## KCuH2Te2 [Pm]
DFT (PBE) results
⟨dNN⟩ (Cu site, 10-fold coordination): 3.033 Å

## Cu1 H2 Na1 O2 [#6]
DFT (PBEsol) results
⟨dNN⟩ (Cu site, 10-fold coordination): 2.438 Å